Computed values

Calculations on an O atom (bonded to 3 Ga; 2.80 Å from the defect) at an O vacancy holding one H (charge +1; as H on metal; the missing O was bonded to 2 Ga and 2 Zn; nearest metals Zn at 1.6 Å, Zn at 2.2 Å, Ga at 2.3 Å, Ga at 2.6 Å and Ga at 3.5 Å) in amorphous InGaZnO₄ quenched at 3 K/ps with HSE06 on r2SCAN geometries (remark: such values missed their lab check; a learned potential made the glass) yield an oxygen-17 quadrupolar coupling C_Q of 6.27 MHz.